{"formula": "Ru(0001) (clean surface)", "case": "C atom (in C11H13Hf; bonded to H, 2 C and Hf, and to Ru of the surface; one of 2 alike) of reacted HfCp2Me2 (split into C11H13Hf (on Ru) and CH3 (on Ru)), adsorbed at an areal density of 0.99/nm²", "xc": "r²SCAN ΔSCF on r²SCAN+rVV10 geometries", "remark": "not checked against measurements; other products may be lower", "core-level C 1s binding-energy shift (relative to C bonded to H, 2 C and Hf in gaseous HfCp2Me2, after adding the adsorbate-free surface's work function) [eV]": -0.44, "initial-state part of the C 1s shift (relative to C bonded to H, 2 C and Hf in gaseous HfCp2Me2, after adding the adsorbate-free surface's work function) [eV]": 2.04, "final-state (screening) part of the C 1s shift (relative to C bonded to H, 2 C and Hf in gaseous HfCp2Me2, after adding the adsorbate-free surface's work function) [eV]": -2.48}
{"formula": "OH-terminated amorphous SiO2 (4.1 OH nm⁻²)", "case": "C atom (in C2H6HfO2; bonded to 3 H and O; 0.9 Å above the adsorbate-free surface's top heavy atom) of the adsorbed product of the step O-H* + O-Hf(OMe)3* → (O)2Hf(OMe)2* + MeOH (earlier: Hf(OMe)4 monomer binds at O-H and loses OMe as MeOH), adsorbed at an areal density of 0.69/nm²", "xc": "PBEsol ΔSCF on r²SCAN+rVV10 geometries", "remark": "not checked against measurements; one small patch, and a learned potential made the glass; the surface is metastable, as it has a lower form; the product may have lower forms", "core-level C 1s binding-energy shift (relative to C bonded to 3 H and O in gaseous Hf(OMe)4) [eV]": 0.56}